{"formula": "orthorhombic Zr₂VCo", "sg": "Pnma, no. 62", "case": "double counting: fixed, bands: r2scan, kelvin: 600", "xc": "r2SCAN+DMFT at 600 K with a fixed double counting", "relative change in resistivity for a tenfold reduction in the assumed scattering rate [%]": 60}
{"formula": "orthorhombic triiron nitride (Fe₃N)", "sg": "C222₁, no. 20", "case": "double counting: fixed, bands: r2scan, kelvin: 600", "xc": "r2SCAN+DMFT at 600 K with a fixed double counting", "relative change in resistivity for a tenfold reduction in the assumed scattering rate [%]": 5, "paramagnetic-state electron thermal conductivity at 600 K from dynamical mean-field theory [W m-1 K-1]": 12.8}
{"formula": "Mn5Fe2H13", "sg": "R3", "case": "u: 5.0, double counting: fixed, bands: r2scan, kelvin: 600", "xc": "r2SCAN+DMFT at 600 K with U = 5 eV and a fixed double counting", "relative change in resistivity for a tenfold reduction in the assumed scattering rate [%]": 0.00, "thermoelectric power factor S²σ of the paramagnetic phase at 600 K from DMFT [μW/(cm K²)]": 13.1, "paramagnetic-state electron thermal conductivity at 600 K from dynamical mean-field theory [W m-1 K-1]": 1.3}
{"formula": "cubic Ti₄V₅MnFe₁₄Si₈", "sg": "F4̄3m, no. 216", "case": "double counting: fixed, bands: r2scan, kelvin: 600", "xc": "r2SCAN+DMFT at 600 K with a fixed double counting", "relative change in resistivity for a tenfold reduction in the assumed scattering rate [%]": 59}
{"formula": "cubic Co₂TaSn", "sg": "Fm3̄m, no. 225", "case": "j: 1.2, double counting: fixed, bands: r2scan, kelvin: 600", "xc": "r2SCAN+DMFT at 600 K with J = 1.2 eV and a fixed double counting", "relative change in resistivity for a tenfold reduction in the assumed scattering rate [%]": 43, "paramagnetic-state electron thermal conductivity at 600 K from dynamical mean-field theory [W m-1 K-1]": 10.1}
{"formula": "hexagonal CoRu₃", "sg": "P6̄m2, no. 187", "xc": "r2SCAN+DMFT at 600 K with a fixed double counting", "relative change in resistivity for a tenfold reduction in the assumed scattering rate [%]": 76}
{"formula": "tetragonal Co₈Ir", "sg": "I4/mmm, no. 139", "xc": "r2SCAN+DMFT at 600 K with a fixed double counting", "relative change in resistivity for a tenfold reduction in the assumed scattering rate [%]": 46}
{"formula": "kagome Fe₃Sn₂", "xc": "r2SCAN+DMFT at 600 K with a fixed double counting", "relative change in resistivity for a tenfold reduction in the assumed scattering rate [%]": 2, "paramagnetic-state electron thermal conductivity at 600 K from dynamical mean-field theory [W m-1 K-1]": 7.3}
{"formula": "tetragonal Ca₂CuN₂", "sg": "I4/mmm, no. 139", "case": "double counting: following, bands: r2scan, kelvin: 600", "xc": "r2SCAN+DMFT at 600 K", "relative change in resistivity for a tenfold reduction in the assumed scattering rate [%]": 89}
{"formula": "trigonal Sr₃TiV₂O₉", "sg": "P3̄m1, no. 164", "case": "double counting: following, bands: r2scan, kelvin: 600", "xc": "r2SCAN+DMFT at 600 K", "relative change in resistivity for a tenfold reduction in the assumed scattering rate [%]": 60}
{"formula": "rhombohedral Fe₃Co₂NiSi₂", "sg": "R3m, no. 160", "case": "double counting: fixed, bands: pbesol, kelvin: 600", "xc": "PBEsol+DMFT at 600 K with a fixed double counting", "relative change in resistivity for a tenfold reduction in the assumed scattering rate [%]": 4, "thermoelectric power factor S²σ of the paramagnetic phase at 600 K from DMFT [μW/(cm K²)]": 5.8, "paramagnetic-state electron thermal conductivity at 600 K from dynamical mean-field theory [W m-1 K-1]": 9.4}
{"formula": "Ba7Ru8O24", "sg": "Pm-3m", "case": "double counting: following, bands: r2scan, kelvin: 600", "xc": "r2SCAN+DMFT at 600 K", "relative change in resistivity for a tenfold reduction in the assumed scattering rate [%]": 22, "paramagnetic-state electron thermal conductivity at 600 K from dynamical mean-field theory [W m-1 K-1]": 6.7}
{"formula": "KBa2CrNbReO9", "sg": "P3m1", "case": "double counting: fixed, bands: r2scan, kelvin: 600", "xc": "r2SCAN+DMFT at 600 K with a fixed double counting", "relative change in resistivity for a tenfold reduction in the assumed scattering rate [%]": 31, "paramagnetic-state electron thermal conductivity at 600 K from dynamical mean-field theory [W m-1 K-1]": 4.2}
{"formula": "monoclinic CrCoGa₂", "sg": "P2₁/c, no. 14", "case": "double counting: fixed, bands: r2scan, kelvin: 600", "xc": "r2SCAN+DMFT at 600 K with a fixed double counting", "relative change in resistivity for a tenfold reduction in the assumed scattering rate [%]": 4, "thermoelectric power factor S²σ of the paramagnetic phase at 600 K from DMFT [μW/(cm K²)]": 0.1, "paramagnetic-state electron thermal conductivity at 600 K from dynamical mean-field theory [W m-1 K-1]": 8.6}
{"formula": "monoclinic MnFeSi₂", "sg": "P2₁, no. 4", "case": "double counting: fixed, bands: r2scan, kelvin: 600", "xc": "r2SCAN+DMFT at 600 K with a fixed double counting", "relative change in resistivity for a tenfold reduction in the assumed scattering rate [%]": 35, "paramagnetic-state electron thermal conductivity at 600 K from dynamical mean-field theory [W m-1 K-1]": 4.9}
{"formula": "trigonal V₂Mn₅Co₂Al₃", "sg": "P3̄m1, no. 164", "xc": "r2SCAN+DMFT at 600 K with a fixed double counting", "relative change in resistivity for a tenfold reduction in the assumed scattering rate [%]": 11, "thermoelectric power factor S²σ of the paramagnetic phase at 600 K from DMFT [μW/(cm K²)]": 0.6, "paramagnetic-state electron thermal conductivity at 600 K from dynamical mean-field theory [W m-1 K-1]": 6.1}
{"formula": "D019 Co₃Pt", "case": "double counting: fixed, bands: r2scan, kelvin: 600", "xc": "r2SCAN+DMFT at 600 K with a fixed double counting", "relative change in resistivity for a tenfold reduction in the assumed scattering rate [%]": 26, "paramagnetic-state electron thermal conductivity at 600 K from dynamical mean-field theory [W m-1 K-1]": 32.5}
{"formula": "cubic Ti₄Fe₅Sb₄", "sg": "P4̄3m, no. 215", "case": "double counting: fixed, bands: r2scan, kelvin: 600", "xc": "r2SCAN+DMFT at 600 K with a fixed double counting", "relative change in resistivity for a tenfold reduction in the assumed scattering rate [%]": 60}
{"formula": "Heusler Co₂HfSn", "case": "double counting: fixed, bands: r2scan, kelvin: 600", "xc": "r2SCAN+DMFT at 600 K with a fixed double counting", "relative change in resistivity for a tenfold reduction in the assumed scattering rate [%]": 35, "paramagnetic-state electron thermal conductivity at 600 K from dynamical mean-field theory [W m-1 K-1]": 8.0}
{"formula": "monoclinic FePd₆", "sg": "C2/m, no. 12", "xc": "r2SCAN+DMFT at 600 K with a fixed double counting", "relative change in resistivity for a tenfold reduction in the assumed scattering rate [%]": 47}
{"formula": "L12 Mn3Sb", "sg": "Pm-3m", "xc": "r2SCAN+DMFT at 600 K with a fixed double counting", "relative change in resistivity for a tenfold reduction in the assumed scattering rate [%]": 0.00, "thermoelectric power factor S²σ of the paramagnetic phase at 600 K from DMFT [μW/(cm K²)]": 0.5, "paramagnetic-state electron thermal conductivity at 600 K from dynamical mean-field theory [W m-1 K-1]": 7.1}
{"formula": "orthorhombic Co₂Pt", "sg": "Cmcm, no. 63", "case": "double counting: fixed, bands: r2scan, kelvin: 600", "xc": "r2SCAN+DMFT at 600 K with a fixed double counting", "relative change in resistivity for a tenfold reduction in the assumed scattering rate [%]": 33, "paramagnetic-state electron thermal conductivity at 600 K from dynamical mean-field theory [W m-1 K-1]": 43.1}
{"formula": "Ca2NiN2", "sg": "I4/mmm", "case": "double counting: following, bands: r2scan, kelvin: 600", "xc": "r2SCAN+DMFT at 600 K", "relative change in resistivity for a tenfold reduction in the assumed scattering rate [%]": 38, "paramagnetic-state electron thermal conductivity at 600 K from dynamical mean-field theory [W m-1 K-1]": 4.6}
{"formula": "L12 FePd₃", "case": "double counting: fixed, bands: r2scan, kelvin: 600", "xc": "r2SCAN+DMFT at 600 K with a fixed double counting", "relative change in resistivity for a tenfold reduction in the assumed scattering rate [%]": 43, "paramagnetic-state electron thermal conductivity at 600 K from dynamical mean-field theory [W m-1 K-1]": 20.0}
{"formula": "Mg2Fe3Si3N8", "sg": "C2", "case": "double counting: fixed, bands: r2scan, kelvin: 600", "xc": "r2SCAN+DMFT at 600 K with a fixed double counting", "relative change in resistivity for a tenfold reduction in the assumed scattering rate [%]": 19, "thermoelectric power factor S²σ of the paramagnetic phase at 600 K from DMFT [μW/(cm K²)]": 0.0, "paramagnetic-state electron thermal conductivity at 600 K from dynamical mean-field theory [W m-1 K-1]": 0.9}
{"formula": "TiRu3O8", "sg": "Immm", "xc": "r2SCAN+DMFT at 600 K", "relative change in resistivity for a tenfold reduction in the assumed scattering rate [%]": 17, "paramagnetic-state electron thermal conductivity at 600 K from dynamical mean-field theory [W m-1 K-1]": 5.1}
{"formula": "monoclinic MgFe₂As₂", "sg": "P2/c, no. 13", "case": "double counting: fixed, bands: r2scan, kelvin: 600", "xc": "r2SCAN+DMFT at 600 K with a fixed double counting", "relative change in resistivity for a tenfold reduction in the assumed scattering rate [%]": 2, "thermoelectric power factor S²σ of the paramagnetic phase at 600 K from DMFT [μW/(cm K²)]": 1.5, "paramagnetic-state electron thermal conductivity at 600 K from dynamical mean-field theory [W m-1 K-1]": 5.5}
{"formula": "tetragonal SrSmNiO₄", "sg": "I4mm, no. 107", "case": "double counting: following, bands: pbesol, kelvin: 600", "xc": "PBEsol+DMFT at 600 K", "relative change in resistivity for a tenfold reduction in the assumed scattering rate [%]": 31, "thermoelectric power factor S²σ of the paramagnetic phase at 600 K from DMFT [μW/(cm K²)]": 2.1, "paramagnetic-state electron thermal conductivity at 600 K from dynamical mean-field theory [W m-1 K-1]": 4.9}
{"formula": "FePt3Be2", "sg": "P4/mmm", "xc": "r2SCAN+DMFT at 600 K with a fixed double counting", "relative change in resistivity for a tenfold reduction in the assumed scattering rate [%]": 28, "thermoelectric power factor S²σ of the paramagnetic phase at 600 K from DMFT [μW/(cm K²)]": 1.1, "paramagnetic-state electron thermal conductivity at 600 K from dynamical mean-field theory [W m-1 K-1]": 15.7}
{"formula": "Mn8FeGe7N16", "sg": "P-4", "case": "double counting: fixed, bands: r2scan, kelvin: 600", "xc": "r2SCAN+DMFT at 600 K with a fixed double counting", "relative change in resistivity for a tenfold reduction in the assumed scattering rate [%]": 34, "thermoelectric power factor S²σ of the paramagnetic phase at 600 K from DMFT [μW/(cm K²)]": 0.0, "paramagnetic-state electron thermal conductivity at 600 K from dynamical mean-field theory [W m-1 K-1]": 0.4}